the second intermediate in the aqueous cleavage of the Ge-H bond of GeF3-H by HF (3 further explicit waters, etchant at 1 mol/L, associative path; at this point: adduct) was studied in B3LYP-D4/C-PCM, where its Ge-H distance (bond to the leaving group) equals 1.527 Å, its Ge-O distance (new bond) equals 2.157 Å and its angle between the new bond and the bond to the leaving group equals 87 degrees.
Cr on Si's site in 4H-SiC in P63mc (4H polytype, charge 0, spin 1, on the quasi-cubic site of Si, about C3v symmetry, nucleus: Si with 4 C at 1.88 to 1.89 Å, 5.07 Å from the atom with the most spin) was studied in DD-PBE0 on HSE06 geometries, where its net spin on the atom (in its Voronoi cell) equals 0.000 electrons.
the H–Zr pair (neutral atoms, isolated) (different orbitals for different spins, lowest state found) was studied in scalar-relativistic r2SCAN, where its net number of unpaired spins (0.05 Å apart) equals 5, its net number of unpaired spins (0.07 Å apart) equals 5, its net number of unpaired spins (0.1 Å apart) equals 5, its net number of unpaired spins (0.125 Å apart) equals 5, its net number of unpaired spins (0.15 Å apart) equals 5 and its net number of unpaired spins (0.2 Å apart) equals 5.
La2O3 in P-3m1 (A-type structure, in shear on (0001) along [-12-10], other stresses relaxed) was studied in DFT-r2SCAN (remark: the structure may change to another form before the highest stress; the indices depend on the axes' setting, which may be turned 180° about c from the usual one), where its volume change (at 24.5% shear strain) equals 7.5 %, its volume change (at 28% shear strain) equals 8.4 %, its volume change (at 31.5% shear strain) equals 9.2 %, its volume change (at 35% shear strain) equals 9.7 %, its volume change (at 38.5% shear strain) equals 10.1 % and its volume change (at 42% shear strain) equals 10.4 %.
Within r2SCAN on r2SCAN+rVV10 geometries, free-standing α-Al2O3 in the corundum structure (R-3c, (11-20) slab, thickness = 6 cation layers) (O exchanged for NH on both surfaces at 2 per 36 Å² each, indexed to lattice parameters 4.8, 4.8 and 13.0 Å) (remark: not checked against measurements; sensitive to the arrangement of H) is found to have a magnitude of the difference between its faces' vacuum levels of 0.00 eV.
Within transition-state theory on optB88-vdW//r2SCAN+rVV10, the reaction AlEt3 → AlEt2* + Et* (AlEt3 = triethylaluminium) at a full inhibitor layer of aniline (bound by aniline → C6H6N* + ½ H2; 1.9 per nm²), less one molecule per cell, on clean (0001) facet of Ru (1.57 nm² supercell, gas pressure 10 Pa) (remark: not checked against measurements; an unconfirmed saddle; the product can fall back, so it assumes a further step that takes 1 s; with estimated vibrations) is found to have a log10 of the net rate per site in s⁻¹, ignoring competing reactions (150 °C) of 2.4, a log10 of the net rate per site in s⁻¹, ignoring competing reactions (250 °C) of 2.0 and a log10 of the net rate per site in s⁻¹, ignoring competing reactions (350 °C) of 1.6.
Within CCSD(T)//ωB97X-D3(BJ), dissociative electron ionisation of an isolated Zr(NH2)3 molecule into Zr(NH2)2⁺, neutral NH2 and 2 outgoing electrons (remark: not checked against measurements) is found to have a thermochemical threshold energy at 0 K of 10.57 eV.
Cu(111) with a 1,5-cyclooctadiene adlayer (0.9 nm² cell, cod: 1,5-cyclooctadiene) was studied in rev-vdW-DF2, where its work function (1.1 per nm²) equals 4.12 eV, its mean Bader charge per adsorbate (1.1 per nm²) equals 0.01 e, its work function (2.2 per nm²) equals 4.02 eV and its mean Bader charge per adsorbate (2.2 per nm²) equals -0.01 e.
a free-standing (101) film of 8 cation layers cut from polar orthorhombic (Pca21) ZrO2 (polar axis c, with 1 × (O replaced by NH) on each face per 37 Å² cell) was studied in one-shot HSE06 on r2SCAN+rVV10 orbitals and geometries (remark: this method missed its lab check; it may have no barrier to the lower form; sensitive to the arrangement of H; only metastable; the k-mesh can miss a band edge), where its ionisation energy (from the bulk band edge, polarization's positive face) equals 6.18 eV and its ionisation energy (from the bulk band edge, polarization's negative face) equals 8.45 eV.
Within DFT-r2SCAN, an O atom (bonded to 2 Ga and 1 Zn; 2.84 Å from the defect) at interstitial H (charge -1; as H on metal; nearest metals In at 1.9 Å, In at 2.0 Å, Ga at 2.6 Å, Ga at 3.1 Å and In at 3.1 Å) in amorphous InGaZnO_x (In/Ga/Zn molar ratio 2/2/1) (remark: not checked against measurements; a learned potential made the glass; usually not the lowest form at this charge; without the cell's charged background, about 0.2 eV higher per unit of positive charge; with the core hole its sign may differ) is found to have an initial-state O 1s binding-energy shift (relative to its element's mean in the defect-free film) of -0.18 eV and an initial-state O 1s binding-energy shift (relative to the same atom without the defect) of -0.08 eV.
An O atom (bonded to 2 In, 1 Ga and 1 Zn; 3.92 Å from the defect) at an O vacancy holding one H (charge +1; as H on metal; the missing O was bonded to 1 In and 2 Ga; nearest metals Ga at 1.9 Å, Ga at 1.9 Å, In at 2.7 Å, Zn at 3.4 Å and In at 3.5 Å) in amorphous InGaZnO_x (In/Ga/Zn molar ratio 1/3/2) was studied in DFT-r2SCAN (remark: not checked against measurements; a learned potential made the glass; without the cell's charged background, about 0.2 eV higher per unit of positive charge; with the core hole its sign may differ), where its initial-state O 1s binding-energy shift (relative to its element's mean in the defect-free film) equals 0.55 eV and its initial-state O 1s binding-energy shift (relative to the same atom without the defect) equals 0.07 eV.
Within transition-state theory with Eckart tunneling on PW6B95-D3(BJ)//ωB97X-D3(BJ), the gas-phase abstraction RhCl(CO)2 + SiH3 → Rh(CO)2 + SiH3Cl (remark: not checked against measurements; in ωB97M-V at 300 °C it's limited by collisions, so only an upper bound; overstated, as the saddle lies below the reactants) is found to have a log10 of the rate constant in cm³ molecule⁻¹ s⁻¹ (100 °C, high-pressure limit) of -9.4, a log10 of the rate constant in cm³ molecule⁻¹ s⁻¹ (200 °C, high-pressure limit) of -9.3, a log10 of the rate constant in cm³ molecule⁻¹ s⁻¹ (300 °C, high-pressure limit) of -9.3 and a log10 of the rate constant in cm³ molecule⁻¹ s⁻¹ (400 °C, high-pressure limit) of -9.2.